| Crystal | Space group | Functional | Bulk modulus [GPa] |
|---|---|---|---|
| Be6P3N | P-1 | r²SCAN | 107 |